Within r2SCAN meta-GGA, interstitial H near the interface of SiO2 on relaxed Si0.75Ge0.25(001) (5.8 Å into the amorphous SiO2 from interface 2, bonded to 1 O at charge +1, bonded to 1 Si at charge -1) (remark: one site in one model; shallow levels aren't counted; its depth differs with its charge) is found to have a lowest-energy charge state with the Fermi level at the Si0.75Ge0.25 valence band edge of 1 e and a q(EF = E_CBM), Si0.75Ge0.25 of -1 e.